Calculated properties

Crystal & Symmetry & System & Theory & Result \\
\hline
Pd2CuAl3 & P-3m1 & - & OFR2 & DOS near E_F (about ±0.2 eV) 0.215 states/eV per atom \\
CdCa2O3 & - & (001) thin film, around 10 Å thick, {110} surface in the parent cubic setting & PBEsol+D4 & CBM depth below vacuum 1.94 eV \\